Simulation summary

When TlSbO3 in R-3 is calculated with PBE0@PBE, the theoretical smallest valence-to-conduction band gap at the same k-point is 4.121 eV.

When TiHfPb2O6 in Fm-3m, no. 225 ((001) biaxial strain, ε∥ = +2.25%, ε⊥ = 0) is calculated with GW (G0W0 from PBE), the theoretical smallest valence-to-conduction band gap at the same k-point is 2.556 eV.

We ran PBE on MgCdAs2O7 in C2 and found that its theoretical smallest valence-to-conduction band gap at the same k-point is 2.591 eV.

In experiments on CoSbS (Pbca), the band gap is 0.69 eV (undoped, from high-temperature resistivity, Arrhenius fit of resistivity). We ran PBE0 on CoSbS in P213 (-1.5% uniaxial strain along [001]) (remark: doubtful: the step to a band edge, which was taken from another method's bands, may not hold here) and found that its theoretical smallest valence-to-conduction band gap at the same k-point is 2.237 eV.

We ran HSE03 on ScMg4RbAs4 in P2/m, no. 10 (+3% equibiaxial strain in (001)) and found that its theoretical smallest valence-to-conduction band gap at the same k-point is 0.935 eV.

We ran PBEsol on HfSi2O6 in C222, no. 21 ((100) biaxial strain, ε∥ = -2.4%, ε⊥ = 0) and found that its theoretical smallest valence-to-conduction band gap at the same k-point is 5.303 eV.

When La2YAl3O9 in P-3m1 (+1.6% uniaxial strain along [11-20], other dimensions held) is calculated with r²SCAN, the theoretical smallest valence-to-conduction band gap at the same k-point is 3.905 eV.

When LaYGa2O6 in P4/mmm (at 12 GPa) is calculated with revPBE, the theoretical smallest valence-to-conduction band gap at the same k-point is 3.191 eV.

We ran PBEsol on ZrHfSr2O6 in P4/m, no. 83 and found that its theoretical smallest valence-to-conduction band gap at the same k-point is 3.565 eV.

When CuAuBi2S4 in Pm, no. 6 (+0.75% equibiaxial strain in (001)) is calculated with PBE+D3 (remark: doubtful: the gap is so narrow that the bands may be crossed or inverted), the theoretical smallest valence-to-conduction band gap at the same k-point is 0.152 eV.

We ran PBE on ZrHfO4 in I4_1/a, no. 88 (+1% [001] uniaxial strain) and found that its theoretical smallest valence-to-conduction band gap at the same k-point is 4.378 eV.

We ran HSE06@PBE on Si2O3H2 in R-3, no. 148 (-1.2% [0001] uniaxial strain) and found that its theoretical smallest valence-to-conduction band gap at the same k-point is 8.242 eV.

We ran HSE06@PBE on MoWO6 in Pmm2, no. 25 and found that its theoretical smallest valence-to-conduction band gap at the same k-point is 2.218 eV.

Measurements on unstrained SiC (cubic, F-43m) find a smallest direct gap of 6.0 eV (300 K). We ran HSE06@PBE on 2H-SiC in P63mc (+1.5% biaxial strain in the (10-10) plane) and found that its theoretical smallest valence-to-conduction band gap at the same k-point is 5.004 eV.

We ran PBEsol on antifluorite Na2O and found that its theoretical smallest valence-to-conduction band gap at the same k-point is 1.854 eV.

When a two-dimensional crystal of MoWS2Se2 (ε = +3.2% along the shortest lattice translation, zero transverse strain) is calculated with GFN1-xTB (tight binding), the theoretical smallest valence-to-conduction band gap at the same k-point is 1.492 eV.